V3MgO8 in #8
functional: r2SCAN+U
energy above hull: 66 meV/atom
density: 3.69 g/cm³
observed: V3MgO8 (orthorhombic): density = 3.42 g/cm³ (calculated from unit cell, X-ray)

Sr2FeN2 in P-1
functional: r2SCAN
energy above hull: 12 meV/atom
cohesive energy: 4.31 eV/atom
density: 4.65 g/cm³

AlGaMgTe4 in #82
functional: r2SCAN+rVV10
energy above hull: 0.0 meV/atom
cohesive energy: 3.29 eV/atom
density: 4.68 g/cm³
formation energy with spin-orbit coupling: -0.621 eV/atom

Ti2Ga2O7 in #14
functional: r2SCAN
energy above hull: 97 meV/atom
cohesive energy: 5.84 eV/atom
density: 4.18 g/cm³

ZnGdCsSe3 in #63
functional: r2SCAN+rVV10
energy above hull: 0.0 meV/atom
cohesive energy: 4.12 eV/atom
density: 5.46 g/cm³
observed: density = 5.439 g/cm³ (orthorhombic, 153 K, X-ray density from lattice parameters)

Zn2Al3CrO8 in R-3m
functional: r2SCAN+U
energy above hull: 2 meV/atom
density: 4.82 g/cm³

FeGeF6 in #2
functional: r2SCAN+U
energy above hull: 0.0 meV/atom
density: 4.12 g/cm³

Ag3SO4F in #215
functional: r2SCAN
energy above hull: 7 meV/atom
cohesive energy: 3.66 eV/atom
density: 5.85 g/cm³

MgSiF6 in #148
functional: r2SCAN
energy above hull: 0.0 meV/atom
cohesive energy: 5.07 eV/atom
density: 3.08 g/cm³

CuCa2O2Cl2 in #139
functional: r2SCAN
energy above hull: 0.0 meV/atom
cohesive energy: 4.67 eV/atom
density: 3.63 g/cm³

Ba2EuSbO6 in Fm-3m
functional: r2SCAN
energy above hull: 0.0 meV/atom
cohesive energy: 5.33 eV/atom
density: 6.93 g/cm³
formation energy with spin-orbit coupling: -2.747 eV/atom
observed: density = 6.996 g/cm³

SrYO4B in #62
functional: r2SCAN
energy above hull: 0.0 meV/atom
cohesive energy: 6.70 eV/atom
density: 4.36 g/cm³